Simulation summary

According to HSE, MnLiCsS2 (I-4m2, No. 119) has a largest site-resolved magnetic moment of 4.26 Bohr magnetons, a saturation magnetization of 0.00 T and a FM stabilisation energy against the most favourable competing order of -80 meV per magnetic atom.

At the r²SCAN level, Al2SrGe2 (I4/mmm, No. 139) shows an average volume per atom of 22.4 Å³ per atom.

According to r2SCAN+rVV10, MgIrAs2Se6 (P21) has a calculated bandgap energy of 0.64 eV.

At the r²SCAN level, CuAcO3 (Pm-3m, No. 221) shows a largest site-resolved magnetic moment of 0.66 Bohr magnetons, a saturation magnetization of 0.00 T, a magnitude of the spin polarisation of the Fermi-level density of states of 0.00 % and a FM stabilisation energy against the most favourable competing order of -43 meV per magnetic atom.